Calculated properties

MgScHf, (100) slab, approx. thickness 8 Å, Zn instead of the outermost Mg by HSE => calculated electronic band gap 0.00 eV
Sc10Sb3As3 in P-62m, neutral Sc-on-Sb antisite, 32-atom cell by r²SCAN => DOS near EF (about ±0.4 eV) 0.855 states/eV per atom
BaMn2Bi2 in I4/mmm, (100) surface, 6.8 Å film by HSE12 (remark: not the ground state; doubtful: it includes the strain energy of another functional's geometry) => specific surface energy 1.08 J m⁻²
MgAl2O4 in Cmcm, Ti substituting for Al, 1 in 12 by r2SCAN+D3(BJ)-ATM => total magnetic moment per cell 1 μB, largest atomic spin magnetic moment 0.700 μB
Na2ScTlCl6 in R3, neutral Cl interstitial, calculated in a cell of 40 atoms by GGA-PBEsol => total magnetic moment per cell 1 μB, largest atomic spin magnetic moment 0.241 μB
ScNiAlN in P4/nmm, (100)-oriented surface, thickness t = 8.3 Å by GGA-PBEsol => DOS near EF (about ±0.2 eV) 0.532 states/eV per atom
TaRh in Pmma, (100)-oriented surface, thickness t = 6.8 Å by r2SCAN+rVV10 => E_vac − EF 4.78 eV
HfTiNi2 in P21/m, (010)-oriented surface, thickness t = 5.9 Å by DFT-LDA => DOS near EF (about ±0.2 eV) 1.186 states/eV per atom
Cd3ZnTe4 in Pmc21, (010)-oriented surface, thickness t = 15.6 Å by r2SCAN+rVV10 => ionization potential (IP) 5.46 eV
Mg4Ag3 in R-3, neutral Mg-on-Ag antisite, 28-atom cell by r²SCAN (remark: doubtful) => DOS near EF (about ±0.4 eV) 0.304 states/eV per atom
Ca2Mg6Y in P6/mmm by TPSS => DOS near EF (about ±0.4 eV) 0.836 states/eV per atom
BaZnGe in P63/mmc, (11-20) surface, 8.8 Å film by GGA-PBEsol => E_vac − EF 3.00 eV